ordered MgSe0.5Te0.5 (P4/mmm), (110) face, film thickness 17.1 Å | DFT-PBEsol | CBM depth below vacuum: 4.15 eV
MgScAu2Si2 (P-6m2) | r2SCAN+SOC | enthalpy of formation: -0.65 eV/atom
ZrNb3N4 (P-6m2), (11-20) surface, 7.5 Å film | DFT-PBEsol | average DOS within approximately ±0.2 eV of the Fermi level: 0.677 states/eV per atom
Cs2SiH6 (P-3m1), (11-20) face, film thickness 11.5 Å | DFT-PBEsol | ionization energy: 3.71 eV